| Crystal | Case | Functional | Remark | Result |
|---|---|---|---|---|
| a-In–Ga–Zn–O with cation ratio In:Ga:Zn = 2:1:1 | Ga atom (bonded to 4 O; 3.02 Å from the defect) at interstitial H (charge +1; as a hydroxyl; nearest metals Zn at 2.6 Å, In at 2.6 Å, In at 2.6 Å, Zn at 3.0 Å and Ga at 3.0 Å) | HSE06 on r2SCAN geometries | such values missed their lab check; a learned potential made the glass | quadrupole coupling C_Q of ⁷¹Ga -20.4 MHz |
| InGaZnO₄ (amorphous, low density, 5.24 g/cm³) | Ga atom (bonded to 4 O; 2.69 Å from the defect) at interstitial H (charge -1; as a hydroxyl; nearest metals Zn at 2.5 Å, Ga at 2.7 Å, In at 2.9 Å, Ga at 3.3 Å and Ga at 3.6 Å) | r²SCAN | such values missed their lab check; a learned potential made the glass; metals trap two of the electrons, and in HSE06 such forms are almost never as stable as charge +1; includes a lasting rearrangement of the glass | quadrupole coupling C_Q of ⁷¹Ga 16.1 MHz; field-gradient asymmetry η 0.78 |
| amorphous Ga-Zn oxide (Ga:Zn = 5:1) | Ga atom (bonded to 4 O; 3.20 Å from the defect) at interstitial H (charge -1; as a hydroxyl; nearest metals Ga at 2.5 Å, Ga at 2.6 Å, Ga at 2.6 Å, Ga at 2.7 Å and Ga at 2.8 Å) | HSE06 on r2SCAN geometries | such values missed their lab check; a learned potential made the glass; metals trap two of the electrons, and in HSE06 such forms are almost never as stable as charge +1 | quadrupole coupling C_Q of ⁷¹Ga 15.9 MHz |
| gallium zinc oxide (amorphous, 1 Ga per 2 Zn) | Ga atom (bonded to 4 O; 3.80 Å from the defect) (the lower in coupling of 2 such) at an O vacancy holding one H (charge -1; as H on metal; the missing O was bonded to 4 Zn; nearest metals Zn at 1.6 Å, Zn at 1.8 Å, Zn at 1.9 Å, Zn at 2.1 Å and Zn at 2.9 Å) | HSE06 on r2SCAN geometries | such values missed their lab check; a learned potential made the glass; it may ionize in a larger cell; metals trap two of the electrons, and in HSE06 such forms are almost never as stable as charge +1 | quadrupole coupling C_Q of ⁷¹Ga -11.8 MHz |
| amorphous Ga2O3 | Ga atom (bonded to 4 O at 1.83 to 1.89 Å) (the lower in coupling of 2 such), defect-free, quenched sample 2 | r2SCAN with semicore states | such values missed their lab check; a learned potential made the glass | quadrupole coupling C_Q of ⁷¹Ga 12.7 MHz |
| a-In–Ga–Zn–O with cation ratio In:Ga:Zn = 1:1:4 | Ga atom (bonded to 4 O; 3.41 Å from the defect) at interstitial H (charge -1; as a hydroxyl; nearest metals Ga at 2.5 Å, Zn at 2.7 Å, In at 2.8 Å, Ga at 3.4 Å and Zn at 3.6 Å) | LAK on r2SCAN geometries | such values missed their lab check; a learned potential made the glass; metals trap two of the electrons, and in HSE06 such forms are almost never as stable as charge +1; includes a lasting rearrangement of the glass | quadrupole coupling C_Q of ⁷¹Ga 16.1 MHz |
| a-In–Ga–Zn–O with cation ratio In:Ga:Zn = 1:1:2 | Ga atom (bonded to 4 O; 3.05 Å from the defect) at an O vacancy (charge +2; the missing O was bonded to 1 In and 2 Ga; nearest metals In at 2.2 Å, Ga at 3.0 Å, Ga at 3.0 Å, Zn at 3.1 Å and Ga at 3.4 Å) | r²SCAN | such values missed their lab check; a learned potential made the glass; the sign means little, as η is near 1 | quadrupole coupling C_Q of ⁷¹Ga -20.4 MHz; field-gradient asymmetry η 0.95 |
| a-In–Ga–Zn–O with cation ratio In:Ga:Zn = 2:3:1 | Ga atom (bonded to 4 O; 3.86 Å from the defect) at an O vacancy holding one H (charge -1; as H on metal; the missing O was bonded to 2 In, 1 Ga and 1 Zn; nearest metals In at 1.5 Å, In at 1.8 Å, In at 2.6 Å, In at 2.8 Å and Ga at 3.4 Å) | r²SCAN | such values missed their lab check; a learned potential made the glass; metals trap two of the electrons, and in HSE06 such forms are almost never as stable as charge +1 | quadrupole coupling C_Q of ⁷¹Ga -19.6 MHz; field-gradient asymmetry η 0.20 |